Computed values

We ran DLPNO-CCSD(T)/CBS//B3LYP-D4 plus ωB97M-V/SMD solvation on the aqueous cleavage of the In-As bond of In(OH)2(H2O)-AsH2 (a cluster model of InAs) by acid hydrolysis with H3O⁺ (3 further explicit waters, etchant at 1 mol/L, hydrolysis) (remark: this method missed its lab check; the metal has fewer neighbors than in many solids, so may react far more easily than its film; the metal may hold too few waters; ωB97M-V's barriers on metals are below measured ones) and found that its log10(k_Eyring/s⁻¹) per bond at 25 °C with 1 mol/L etchant is -5.9.
When the aqueous cleavage of the Si-H bond of SiH(NH2)2-H (a cluster model of hydrogen-rich nitride or polysilazane) by F⁻ (3 further explicit waters, etchant at 1 mol/L, associative path) is calculated with LC-ωPBE-D3(BJ)/SMD//B3LYP-D4 (remark: this method missed its lab check; the change with temperature is unreliable), the log10(k_Eyring/s⁻¹) per bond at 80 °C with 1 mol/L etchant is -1.6.
We ran ωB97M-V/C-PCM//B3LYP-D4 on the aqueous cleavage of the Si-Ge bond of Si(GeH3)(OH)2-GeH3 (a cluster model of SiGe) by F⁻ (4 further explicit waters, etchant at 1 mol/L, associative path) (remark: this method missed its lab check; the change with temperature is unreliable; ωB97M-V's barriers for Ge and SiGe are far above those from measured etch rates) and found that its log10(k_Eyring/s⁻¹) per bond at 80 °C with 1 mol/L etchant is 7.7.
When the aqueous oxidation of the Ga-P bond of Ga(OH)2(H2O)-PH2 (a cluster model of GaP) by H2O2 (4 further explicit waters, etchant at 1 mol/L, multistep oxidation) is calculated with r²SCAN-D4/SMD//B3LYP-D4 (remark: this method missed its lab check; the change with temperature is unreliable; the metal has fewer neighbors than in many solids, so may react far more easily than its film; the metal may hold too few waters; ωB97M-V's barriers on metals are below measured ones), the log10(k_Eyring/s⁻¹) per bond at 80 °C with 1 mol/L etchant is 4.1.
When the aqueous Si-N bond-breaking etch reaction between two HF molecules and the Si(NH2)(OH)2-N(SiH3)2 cluster model of SiN_x (3 further explicit waters, etchant at 1 mol/L, its parts already together, associative path) is calculated with LC-ωPBE-D3(BJ)/SMD//B3LYP-D4 (remark: this method missed its lab check; the change with temperature is unreliable; probably overstates the barrier, as another protonated group would leave first; ωB97M-V's Si-N barriers are far below those from measured etch rates), the lg(k/s⁻¹) per bond from Eyring theory at 80 °C and c(preassociated etchant) = 1 mol/L is 7.4.
When the wet step in which water, helped by H3PO4, hydrolyses the Si-O bond of Si(OH)3-OSi(CH3)3 (silylated oxide or low-k film cluster model) in aqueous solution (3 further explicit waters, etchant at 1 mol/L, associative path) is calculated with ωB97M-V/C-PCM//B3LYP-D4 (remark: this method missed its lab check; the change with temperature is unreliable), the log10(k_Eyring/s⁻¹) per bond at 80 °C with 1 mol/L etchant is -3.1 and the log10(k_Eyring/s⁻¹) per bond at 160 °C with 1 mol/L etchant is -2.3.
When the aqueous cleavage of the Si-Ge bond of Si(OH)F2-GeH3 (a cluster model of SiGe) by HF2⁻ (3 further explicit waters, etchant at 1 mol/L, associative path) is calculated with LC-ωPBE-D3(BJ)/SMD//B3LYP-D4 (remark: this method missed its lab check; the change with temperature is unreliable; ωB97M-V's barriers for Ge and SiGe are far above those from measured etch rates), the log10(k_Eyring/s⁻¹) per bond at 80 °C with 1 mol/L etchant is 2.6.
When Al-O bond breaking by H3PO4(aq) in Al2O3 modeled as an AlF2(H2O)-OAl(OH)2(H2O) cluster (3 further explicit waters, etchant at 1 mol/L, a path on which the metal first binds the new group) is calculated with ωB97M-V/C-PCM//B3LYP-D4 (remark: this method missed its lab check; the change with temperature is unreliable; the metal has fewer neighbors than in many solids, so may react far more easily than its film; the metal may hold too few waters; ωB97M-V's barriers on metals are below measured ones; forms with a further bridge, which can be much lower, were left out), the log10(k_Eyring/s⁻¹) per bond at 80 °C with 1 mol/L etchant is 7.2 and the log10(k_Eyring/s⁻¹) per bond at 160 °C with 1 mol/L etchant is 8.3.
When the aqueous oxidation of the Si-Si bond of SiF3-SiH2PH2 (a cluster model of phosphorus-doped silicon) by peracetic acid (3 further explicit waters, etchant at 1 mol/L, multistep oxidation) is calculated with LC-ωPBE-D3(BJ)/SMD//B3LYP-D4 (remark: this method missed its lab check; the change with temperature is unreliable), the log10(k_Eyring/s⁻¹) per bond at 80 °C with 1 mol/L etchant is 1.3.
When the hydrolytic splitting of the Ge–Ge bond of the Ge model cluster Ge(GeH3)3-GeH3 in water with the help of H3PO4 (3 further explicit waters, etchant at 1 mol/L, direct path with no adduct) is calculated with LC-ωPBE-D3(BJ)/SMD//B3LYP-D4 (remark: this method missed its lab check; the change with temperature is unreliable; ωB97M-V's barriers for Ge and SiGe are far above those from measured etch rates), the log10(k_Eyring/s⁻¹) per bond at 80 °C with 1 mol/L etchant is -16.7 and the log10(k_Eyring/s⁻¹) per bond at 160 °C with 1 mol/L etchant is -13.0.
When the aqueous cleavage of the Si-O bond of Si(CH3)(OH)2-OSiH3 (a cluster model of a low-k organosilicate) by HF (no further explicit waters, etchant at 1 mol/L, associative path) is calculated with DLPNO-CCSD(T)/CBS//B3LYP-D4 plus ωB97M-V/SMD solvation (remark: this method missed its lab check; the change with temperature is unreliable), the log10(k_Eyring/s⁻¹) per bond at 80 °C with 1 mol/L etchant is -4.1.
When the aqueous cleavage of the Si-Si bond of Si(SiH3)2F-SiH3 (a cluster model of silicon) by OH⁻ with N(CH3)4⁺ (3 further explicit waters, etchant at 1 mol/L, its parts already together, associative path) is calculated with r²SCAN-D4/SMD//B3LYP-D4 (remark: this method missed its lab check; the change with temperature is unreliable), the lg(k/s⁻¹) per bond from Eyring theory at 80 °C and c(preassociated etchant) = 1 mol/L is 8.3.
We ran ωB97M-V/C-PCM//B3LYP-D4 on the reaction Ge(SiH3)3-H + F⁻ (Ge-H cleavage, aqueous, SiGe cluster model) (3 further explicit waters, etchant at 1 mol/L, direct path with no adduct) (remark: this method missed its lab check; a lower path may exist; ωB97M-V's barriers for Ge and SiGe are far above those from measured etch rates) and found that its log10(k_Eyring/s⁻¹) per bond at 25 °C with 1 mol/L etchant is -19.6.
When the aqueous cleavage of the Si-Cl bond of Si(SiH3)3-Cl (a cluster model of silicon after a halogen's etch) by water (no further explicit waters, etchant at 1 mol/L, direct path with no adduct) is calculated with r²SCAN-D4/SMD//B3LYP-D4 (remark: this method missed its lab check; the change with temperature is unreliable), the log10(k_Eyring/s⁻¹) per bond at 80 °C in pure water is -3.2 and the log10(k_Eyring/s⁻¹) per bond at 160 °C in pure water is -1.0.
When the breaking of the silicon-silicon bond in SiH(SiH3)2-SiH3 (a molecular model of silicon) by the HF2⁻ ion in water (2 further explicit waters, etchant at 1 mol/L, associative path) is calculated with LC-ωPBE-D3(BJ)/SMD//B3LYP-D4 (remark: this method missed its lab check; the change with temperature is unreliable), the log10(k_Eyring/s⁻¹) per bond at 80 °C with 1 mol/L etchant is -6.2.
We ran r²SCAN-D4/SMD//B3LYP-D4 on the aqueous cleavage of the Si-Ge bond of SiH(GeH3)2-GeH3 (a cluster model of SiGe) by HF with H3O⁺ (3 further explicit waters, etchant at 1 mol/L, its parts already together, direct path with no adduct) (remark: this method missed its lab check; the change with temperature is unreliable; a lower path may exist; ωB97M-V's barriers for Ge and SiGe are far above those from measured etch rates) and found that its lg(k/s⁻¹) per bond from Eyring theory at 80 °C and c(preassociated etchant) = 1 mol/L is -9.1.
We ran PBE0-D3(BJ)/SMD//B3LYP-D4 on the H2O2-induced oxidation in water of the Zn–S linkage in a Zn(OH)(H2O)2–SH cluster representing ZnS (3 further explicit waters, etchant at 1 mol/L, multistep oxidation) (remark: this method missed its lab check; the change with temperature is unreliable; the metal has fewer neighbors than in many solids, so may react far more easily than its film; the metal may hold too few waters; ωB97M-V's barriers on metals are below measured ones) and found that its log10(k_Eyring/s⁻¹) per bond at 80 °C with 1 mol/L etchant is -3.8.
We ran ωB97M-V/C-PCM//B3LYP-D4 on the aqueous cleavage of the Ta-N bond of TaO(OH)2-NHTaO(OH)2 (a cluster model of the oxidised surface of a nitride of Ta) by HF with H3O⁺ (3 further explicit waters, etchant at 1 mol/L, its parts already together, a path on which the metal first binds the new group) (remark: this method missed its lab check; the metal has fewer neighbors than in many solids, so may react far more easily than its film; the metal may hold too few waters; ωB97M-V's barriers on metals are below measured ones; forms with a further bridge, which can be much lower, were left out) and found that its lg(k/s⁻¹) per bond from Eyring theory at 25 °C and c(preassociated etchant) = 1 mol/L is 1.3.
When OH⁻-induced splitting of the Nb–N bond in the oxidized niobium nitride surface model NbO(OH)2-NHNbO(OH)2 under aqueous conditions (3 further explicit waters, etchant at 1 mol/L, hydrolysis) is calculated with r²SCAN-D4/SMD//B3LYP-D4 (remark: this method missed its lab check; the change with temperature is unreliable; the metal has fewer neighbors than in many solids, so may react far more easily than its film; the metal may hold too few waters; ωB97M-V's barriers on metals are below measured ones; forms with a further bridge, which can be much lower, were left out), the log10(k_Eyring/s⁻¹) per bond at 80 °C with 1 mol/L etchant is 9.2.
We ran PBE0-D3(BJ)/SMD//B3LYP-D4 on neutral aqueous hydrolysis of Si(OSiH3)(OH)2–OSiH3 (a cluster mimicking SiO2) at the Si–O bond (4 further explicit waters, in pure water, associative path) (remark: this method missed its lab check; the change with temperature is unreliable) and found that its log10(k_Eyring/s⁻¹) per bond at 80 °C in pure water is -0.2 and its log10(k_Eyring/s⁻¹) per bond at 160 °C in pure water is 0.0.
We ran PBE0-D3(BJ)/SMD//B3LYP-D4 on the cleavage of the Ti–O bond by aqueous Cl⁻ in the Ti(OH)3-OTi(OH)3 cluster model of TiO2 (3 further explicit waters, etchant at 1 mol/L, a path on which the metal first binds the new group) (remark: this method missed its lab check; the change with temperature is unreliable; the metal has fewer neighbors than in many solids, so may react far more easily than its film; the metal may hold too few waters; ωB97M-V's barriers on metals are below measured ones; forms with a further bridge, which can be much lower, were left out) and found that its log10(k_Eyring/s⁻¹) per bond at 80 °C with 1 mol/L etchant is 1.7.
We ran r²SCAN-D4/SMD//B3LYP-D4 on the aqueous etch step in which HF2⁻ breaks the Si-N bond of SiF2-NH in silicon nitride modeled as the ring cluster SiF2NH(SiH2NH) (3 further explicit waters, etchant at 1 mol/L, associative path) (remark: this method missed its lab check; the change with temperature is unreliable; rough, as its top isn't a saddle; ωB97M-V's Si-N barriers are far below those from measured etch rates) and found that its log10(k_Eyring/s⁻¹) per bond at 80 °C with 1 mol/L etchant is 8.1.
When Mo–O bond cleavage in MoO2(OH)-OMoO2OH (MoO3 cluster model) by HO2⁻ in aqueous solution with the anion's O–O bond left intact (3 further explicit waters, etchant at 1 mol/L, a path on which the metal first binds the new group) is calculated with r²SCAN-D4/SMD//B3LYP-D4 (remark: this method missed its lab check; the change with temperature is unreliable; the metal has fewer neighbors than in many solids, so may react far more easily than its film; the metal may hold too few waters; ωB97M-V's barriers on metals are below measured ones; forms with a further bridge, which can be much lower, were left out), the log10(k_Eyring/s⁻¹) per bond at 80 °C with 1 mol/L etchant is 3.6.
When the aqueous cleavage of the Mo-O bond of MoO2(OH)-OMoO2OH (a cluster model of MoO3) by acid hydrolysis with H3O⁺ (3 further explicit waters, etchant at 1 mol/L, hydrolysis) is calculated with PBE0-D3(BJ)/SMD//B3LYP-D4 (remark: this method missed its lab check; the change with temperature is unreliable; the metal has fewer neighbors than in many solids, so may react far more easily than its film; the metal may hold too few waters; ωB97M-V's barriers on metals are below measured ones; forms with a further bridge, which can be much lower, were left out), the log10(k_Eyring/s⁻¹) per bond at 80 °C with 1 mol/L etchant is 1.2 and the log10(k_Eyring/s⁻¹) per bond at 160 °C with 1 mol/L etchant is 1.4.
We ran DLPNO-CCSD(T)/CBS//B3LYP-D4 plus ωB97M-V/SMD solvation on the aqueous cleavage of the Ge-H bond of GeH2(SiH3)-H (a cluster model of SiGe) by F⁻ (3 further explicit waters, etchant at 1 mol/L, direct path with no adduct) (remark: this method missed its lab check; ωB97M-V's barriers for Ge and SiGe are far above those from measured etch rates) and found that its log10(k_Eyring/s⁻¹) per bond at 25 °C with 1 mol/L etchant is -19.8.
When the aqueous oxidation of the Si-H bond of Si(OSiH3)3-H (a cluster model of silicon's native oxide) by H2SO5 (3 further explicit waters, etchant at 1 mol/L, its parts already together, multistep oxidation) is calculated with r²SCAN-D4/SMD//B3LYP-D4 (remark: this method missed its lab check; the change with temperature is unreliable), the lg(k/s⁻¹) per bond from Eyring theory at 80 °C and c(preassociated etchant) = 1 mol/L is -1.4 and the lg(k/s⁻¹) per bond from Eyring theory at 130 °C and c(preassociated etchant) = 1 mol/L is -0.8.
We ran r²SCAN-D4/SMD//B3LYP-D4 on the cleavage of the Mo–O bond by aqueous F⁻ in the MoO2(OH)-OMoO2OH cluster model of MoO3 (4 further explicit waters, etchant at 1 mol/L, a path on which the metal first binds the new group) (remark: this method missed its lab check; the change with temperature is unreliable; the metal has fewer neighbors than in many solids, so may react far more easily than its film; the metal may hold too few waters; ωB97M-V's barriers on metals are below measured ones; forms with a further bridge, which can be much lower, were left out) and found that its log10(k_Eyring/s⁻¹) per bond at 80 °C with 1 mol/L etchant is 8.6.
When the aqueous cleavage of the W-O bond of WO2(OH)-OWO2OH (a cluster model of WO3) by HF (3 further explicit waters, etchant at 1 mol/L, a path on which the metal first binds the new group) is calculated with PBE0-D3(BJ)/SMD//B3LYP-D4 (remark: this method missed its lab check; the change with temperature is unreliable; the metal has fewer neighbors than in many solids, so may react far more easily than its film; the metal may hold too few waters; ωB97M-V's barriers on metals are below measured ones; forms with a further bridge, which can be much lower, were left out), the log10(k_Eyring/s⁻¹) per bond at 80 °C with 1 mol/L etchant is 6.1.
We ran r²SCAN-D4/SMD//B3LYP-D4 on aqueous-phase In–O bond scission by HF + H3O⁺ in the In2O3 model cluster In(OH)F(H2O)-OIn(OH)2(H2O) (3 further explicit waters, etchant at 1 mol/L, its parts already together, a path on which the metal first binds the new group) (remark: this method missed its lab check; the change with temperature is unreliable; a structure keeps a stray imaginary mode; the metal has fewer neighbors than in many solids, so may react far more easily than its film; the metal may hold too few waters; ωB97M-V's barriers on metals are below measured ones; forms with a further bridge, which can be much lower, were left out) and found that its lg(k/s⁻¹) per bond from Eyring theory at 80 °C and c(preassociated etchant) = 1 mol/L is 5.6.
We ran r²SCAN-D4/SMD//B3LYP-D4 on aqueous-phase scission by HF of the phosphorus–oxygen bond in PO(OH)2-OSi(OH)3 (a cluster representing phosphorus-doped silica glass) (3 further explicit waters, etchant at 1 mol/L, associative path) (remark: this method missed its lab check; the change with temperature is unreliable) and found that its log10(k_Eyring/s⁻¹) per bond at 80 °C with 1 mol/L etchant is -4.0.
We ran PBE0-D3(BJ)/SMD//B3LYP-D4 on the aqueous cleavage of the Ge-H bond of Ge(GeH3)3-H (a cluster model of germanium) by HF with H3O⁺ (3 further explicit waters, etchant at 1 mol/L, its parts already together, direct path with no adduct) (remark: this method missed its lab check; the change with temperature is unreliable; ωB97M-V's barriers for Ge and SiGe are far above those from measured etch rates) and found that its lg(k/s⁻¹) per bond from Eyring theory at 80 °C and c(preassociated etchant) = 1 mol/L is -8.0.
We ran LC-ωPBE-D3(BJ)/SMD//B3LYP-D4 on the aqueous-phase reaction in which H2O2 oxidizes the Ge-H bond of a Ge(SiH3)2(OH)-H cluster used to model SiGe (3 further explicit waters, etchant at 1 mol/L, multistep oxidation) (remark: this method missed its lab check; the change with temperature is unreliable; ωB97M-V's barriers for Ge and SiGe are far above those from measured etch rates) and found that its log10(k_Eyring/s⁻¹) per bond at 80 °C with 1 mol/L etchant is -14.2.